Calculated properties

1. Fr3OAt in P63/mmc: r2SCAN+rVV10 V/N 42.5 Å³ per atom